Calculated properties

## simple cubic bismuth
PET-MAD-S 1.6 (machine-learned potential) results
shear modulus (Hill average): 23.24 GPa
Young's modulus (Hill average): 59.81 GPa
elastic constant C11: 119.5 GPa
elastic constant C12: 10.27 GPa
elastic constant C44: 12.00 GPa
Poisson's ratio (Hill average): 0.286
measured: Bi (R-3m): Poisson's ratio = 0.33 (293 K, isotropic solid); Bi (rhombohedral, R-3m): shear modulus = 12.4 GPa, Young's modulus = 32 GPa

## Ta5NbRu6 in #12
PET-OMAD-S (machine-learned potential) results
shear modulus (Hill average): 73.64 GPa
Young's modulus (Hill average): 201.0 GPa
Poisson's ratio (Hill average): 0.364
longitudinal speed of sound in a polycrystal: 4.909 km/s
transverse speed of sound in a polycrystal: 2.267 km/s
elastic Debye temperature: 305.0 K